With r2SCAN, we obtain for the recoil ejection of Cl from the surface of Cl-modified Ge(100) (3.1 Cl atoms/nm² added to the clean p(2×2) buckled-dimer surface) (topmost Cl, bonded to 1 surface Ge atom, initial velocity along the outward normal, 1.28 nm² supercell, T = 0 K) a length of its Cl-Ge bond to the surface (before the kick) of 2.17 Å and a Bader charge of the kicked Cl (before the kick) of -0.52 e.